Calculated properties

The (110) facet of Ti-Nb-Cu compound TiNb2Cu (P4mm) (9.2 Å thin film) was studied in r2SCAN+rVV10, where its WF equals 4.51 eV. A 2D sheet of CuBr2 (copper bromide) (C2/m) (1L) was studied in r2SCAN+rVV10, where its WF equals 6.22 eV.